Computed values

Task: estimate the DFT (r2SCAN) result for LiZnF3 [Pnma].
Answer: density ρ 4.22 g/cm^3 and energy of cohesion 3.93 eV per atom